Calculated properties

Q: What does r2SCAN+U+rVV10 give for TiCl3 [P-1]?
A: The electron effective mass along a direction 4° from [101] is 7.0 m_0 and the electron effective mass along a direction 5° from [10−1] is 18 m_0.